Calculated properties

L10 MnPd in P4/mmm, Mg substituting for Mn, 1 in 16 by r²SCAN → cell length a 2.912 Å, lattice constant c 3.523 Å, average distance from the dopant site to its 12 nearest neighbors 2.791 Å, per-atom volume change ΔV/V_0 0.356 %
tetragonal MnAu2Al in P4/mmm, neutral v_{Au}, 32 atoms per supercell by HSE12s (remark: not the ground state) → DOS near E_F (about ±0.4 eV) 0.282 states/eV per atom, spin polarisation near the Fermi level -16.37 %, total spin magnetic moment of the cell 36.08 Bohr magnetons, max. atomic spin moment m_s 4.578 Bohr magnetons
Zr2Nb, (100) film, about 8 Å thick, with Ta for the outermost Nb by r²SCAN → work function 3.3 eV
NaCl-type SnSe, Mn_{Sn}, on 1 of 16 sublattice sites by mBJ → total spin magnetic moment of the cell 5 Bohr magnetons, max. atomic spin moment m_s 4.282 Bohr magnetons
monoclinic Au3Sn2Bi in P2_1/m by r²SCAN → shortest interatomic contact 2.791 Å
monoclinic TiVNi2SiGe3 in C2/m by MACE-MPA-0 (machine-learned potential) → compression modulus 158 GPa
tetragonal Ru5Ni2Al7 in P4/mmm, Co_{Ru} (next to 8 Al, 2 Ni and 4 Ru), doped with 20% cobalt by HSE06 → DOS near E_F (about ±0.4 eV) 0.387 states/eV per atom, spin polarisation near the Fermi level 9.73 %, total spin magnetic moment of the cell 0.460 Bohr magnetons, max. atomic spin moment m_s 1.169 Bohr magnetons
triclinic MgGeF4 in P1, isolated sheet, 1L by rVV10 → energy of cleavage 0.4 J/m2
triclinic InCrBF6 in P1 by r²SCAN → onset of the high-absorption region (α ≥ 10/μm) 3.457 eV, spectral reflectance at 589 nm 8.466 %, n at 589 nm 1.808, extinction coefficient at 589 nm 0.127, n at 193 nm 1.427, extinction coefficient at 193 nm 0.559
tetragonal La4PS3 in I4/mmm by LDA → DOS near E_F (about ±0.4 eV) 0.421 states/eV per atom
trigonal SrVZnF6 in P312, neutral vanadium self-interstitial, 27 atoms per supercell by HSE06 → computed widest gap in the density of states around E_F 2.828 eV, computed energy gap between occupied and unoccupied states 2.828 eV, total spin magnetic moment of the cell 12 Bohr magnetons, max. atomic spin moment m_s 2.428 Bohr magnetons
YSc4AlN6 in C2/m, (100) surface, 9.5 Å film by HISS (remark: doubtful: the cell's symmetry or starting geometry may have kept it from a lower structure) → computed bandgap 2.1 eV
Ba4Cu4P2SbAs in Imm2 by AM05 (remark: doubtful: it includes the strain energy of another functional's geometry) → E_form -0.7 eV atom⁻¹
tetragonal Ti2FeCoSb2 in P-4m2, neutral Co_{Fe}, 24 atoms per supercell by r²SCAN → DOS near E_F (about ±0.4 eV) 0.296 states/eV per atom, spin polarisation near the Fermi level -72.76 %, total spin magnetic moment of the cell 3 Bohr magnetons, max. atomic spin moment m_s 1.928 Bohr magnetons
chalcopyrite ZnGeP2 by HSE06 → computed widest gap in the density of states around E_F 1.927 eV, computed energy gap between occupied and unoccupied states 1.927 eV; vs experimental value: band gap = 2.2 eV (chalcopyrite, 0 K, direct)
AsP in C2/m, sheet, 3 layers by r2SCAN+D3(BJ) → energy of cleavage 0.2 J/m2
stage-2 LiC12, isolated sheet, 2-layer stack by LDA (remark: doubtful) → work function 3.6 eV
(110)-oriented tetragonal MgYAu2 surface in P4/mmm, 7.2 Å thick film by HSE06 → work function 3.4 eV
(100)-oriented tetragonal RuCoNiAl surface in I-4m2, 5.4 Å thick film by PBEsol+DMFT → largest local d moment surviving at long times in the paramagnet 0.995 Bohr magnetons, maximum instantaneous local moment of a d shell 1.648 Bohr magnetons, quasiparticle mass enhancement 1/Z 2.000
D022 NbPd3 in I4/mmm by LDA (VWN) → DOS near E_F (about ±0.4 eV) 0.514 states/eV per atom
hexagonal ordered Hf0.5Zr0.5As0.5P0.5 in P-6m2, Cl_{P}, on 1 of 8 sublattice sites by r2SCAN+SOC → DOS near E_F (about ±0.4 eV) 0.311 states/eV per atom
(10-10)-oriented rhombohedral RbTlI2 surface in R-3m, 8.7 Å thick film by PBEsol → electron affinity (EA) 2.7 eV
rhombohedral Nb2AuC in R-3m, Cd_{Au}, on 1 of 7 sublattice sites by r²SCAN → DOS near E_F (about ±0.4 eV) 0.514 states/eV per atom
MnCoRh2Al4 in I4mm by MACE-MPA-0 (machine-learned potential) → E_form -0.7 eV atom⁻¹